According to DFT-r2SCAN, a neutral Pt-on-Nb antisite in Nb6PtAl in Pm-3 (32-atom cell) has a mean density of states in a window of roughly ±0.4 eV centred on EF of 1.005 states/eV per atom.